{"formula": "Y4Co2Pt2BC", "sg": "I4/mmm", "xc": "PET-OMat-S (machine-learned potential)", "remark": "doubtful: the cell and its end members may not have kept one structure", "E_mix (ref. Y2CoPtC and Y2CoPtB, both P4/mmm) [meV/atom]": -0.462}